Simulation summary

Formula & System & Method & Remark & Result \\
\hline
a free-standing (101) film of 8 cation layers cut from polar orthorhombic (Pca21) Hf0.5Zr0.5O2 & polar axis c, Hf and Zr in alternate planes, with 5 H2O taken up on each face per 37 Å² cell & r2SCAN+rVV10 & not checked against measurements & CN_eff (cation layer 1 from the polarization's positive face) 6.6; CN_eff (cation layer 2 from the polarization's positive face) 6.5; CN_eff (cation layer 3 from the polarization's positive face) 6.6; CN_eff (cation layer 4 from the polarization's positive face) 6.5; CN_eff (cation layer 5 from the polarization's positive face) 6.5; CN_eff (cation layer 6 from the polarization's positive face) 6.5 \\
a free-standing (001) film of 6 cation layers cut from polar orthorhombic (Pca21) ZrO2 & polar axis c, with 2 × (O replaced by 2 F) on each face per 27 Å² cell, faces named by its polarization as cut & r2SCAN+rVV10 & not checked against measurements; the film left that phase as it relaxed, and what it became depends on the search & CN_eff (cation layer 1 from the polarization's positive face) 6.9; CN_eff (cation layer 2 from the polarization's positive face) 6.7; CN_eff (cation layer 3 from the polarization's positive face) 6.7; CN_eff (cation layer 4 from the polarization's positive face) 6.7; CN_eff (cation layer 5 from the polarization's positive face) 6.7; CN_eff (cation layer 6 from the polarization's positive face) 6.9 \\
a free-standing (101) film of 4 cation layers cut from polar orthorhombic (Pca21) HfO2 & polar axis c, with 1 × (F⁻ added on the positive face and O replaced by F on the negative face) per 36 Å² cell & r2SCAN+rVV10 & not checked against measurements & CN_eff (cation layer 1 from the polarization's positive face) 5.1; CN_eff (cation layer 2 from the polarization's positive face) 6.6; CN_eff (cation layer 3 from the polarization's positive face) 6.8; CN_eff (cation layer 4 from the polarization's positive face) 5.1 \\